Formula; Symmetry; Case; Method; Remark; Result
B2S2O9; C2; +1% biaxial strain in the (001) plane; SevenNet-0+D3(BJ) (machine-learned potential); -; "E_strained − E_unstrained 0.979 meV per atom; average in-plane stress (σ_xx + σ_yy)/2 (tensile > 0) 1.423 GPa"
rhombohedral Fe₃Si₂; No. 166; -2.25% biaxial strain in the (0001) plane; r²SCAN; doubtful; "E_strained − E_unstrained 19.01 meV per atom; average in-plane stress (σ_xx + σ_yy)/2 (tensile > 0) -10.62 GPa"
orthorhombic La₃FeAl₂O₉; No. 65; -1.6% uniaxial strain along [010]; GGA-PBEsol; doubtful; "E_strained − E_unstrained 2.771 meV per atom; σ_uniaxial (tensile > 0) -5.290 GPa"
Cd2OTe; I-42d; +0.75% biaxial strain in the (100) plane; PET-OMAD-S (machine-learned potential); -; "E_strained − E_unstrained 0.231 meV per atom; average in-plane stress (σ_xx + σ_yy)/2 (tensile > 0) 0.242 GPa"
tetragonal Hf₄MoWPb₂; No. 123; +2% biaxial strain in the (100) plane; GGA-PBEsol; doubtful; E_strained − E_unstrained 6.584 meV per atom
ZnSnCl6; R-3; +3% biaxial strain in the (0001) plane; PET-OMat-S (machine-learned potential); -; "E_strained − E_unstrained 4.489 meV per atom; average in-plane stress (σ_xx + σ_yy)/2 (tensile > 0) 0.915 GPa"
orthorhombic NiAuIn; No. 74; +0.8% uniaxial strain along [010]; SevenNet-0 (machine-learned potential); doubtful: it relaxed to a cell whose proportions differ from the given one's by over 8%; "E_strained − E_unstrained 0.210 meV per atom; σ_uniaxial (tensile > 0) 0.457 GPa"
orthorhombic Mo₃PtB₄; No. 47; +1% uniaxial strain along [100]; PET-OMat-S (machine-learned potential); -; "E_strained − E_unstrained 0.780 meV per atom; σ_uniaxial (tensile > 0) 2.371 GPa"
trigonal MgCdHg₂Se₄; No. 156; -3% biaxial strain in the (0001) plane; LDA; -; "E_strained − E_unstrained 13.49 meV per atom; average in-plane stress (σ_xx + σ_yy)/2 (tensile > 0) -2.600 GPa"
tetragonal SrCuMnGe₂; No. 119; +3% uniaxial strain along [001], other dimensions held; LDA; -; "E_strained − E_unstrained 5.320 meV per atom; σ_uniaxial (tensile > 0) 2.986 GPa"
trigonal InAlB₂P₄; No. 156; -4.5% biaxial strain in the (0001) plane; PET-MAD-S 1.6 (machine-learned potential); -; "E_strained − E_unstrained 35.90 meV per atom; average in-plane stress (σ_xx + σ_yy)/2 (tensile > 0) -7.193 GPa"
trigonal ordered Si₀.₅Ge₀.₁₂₅Sn₀.₃₇₅; No. 156; -1.6% biaxial strain in the (0001) plane; PET-MAD-S 1.6 (machine-learned potential); -; "E_strained − E_unstrained 5.661 meV per atom; average in-plane stress (σ_xx + σ_yy)/2 (tensile > 0) -2.249 GPa"
Cd5Hg2STe6; Cm; +1.2% biaxial strain in the (001) plane; PET-MAD-S 1.6+D3(BJ) (machine-learned potential); -; "E_strained − E_unstrained 1.373 meV per atom; average in-plane stress (σ_xx + σ_yy)/2 (tensile > 0) 0.547 GPa"
Rb2Si2Se5; C2/c; -3.6% biaxial strain in the (001) plane; GGA-PBEsol; -; "E_strained − E_unstrained 5.050 meV per atom; average in-plane stress (σ_xx + σ_yy)/2 (tensile > 0) -0.782 GPa"
monoclinic Na₂LiCa₆N₃Se₃; No. 12; +3% biaxial strain in the (100) plane, other dimensions held; GGA-PBEsol; -; "E_strained − E_unstrained 15.40 meV per atom; average in-plane stress (σ_xx + σ_yy)/2 (tensile > 0) 4.004 GPa"
rhombohedral ordered Hg₀.₄Zn₀.₆S; No. 160; -3% uniaxial strain along [1-100], other dimensions held; PET-OMAD-S (machine-learned potential); -; "E_strained − E_unstrained 5.766 meV per atom; σ_uniaxial (tensile > 0) -2.915 GPa"